Calculated properties

Crystal, Symmetry, Theory, Average volume per atom [A^3/atom]
rhombohedral sodium copper vanadium oxide NaCuV2O6, "R3, rhombohedral", DFT-r2SCAN, 10.3
monoclinic copper vanadium fluoride CuVF6, "P21/c, monoclinic", r2SCAN+U+rVV10, 11.7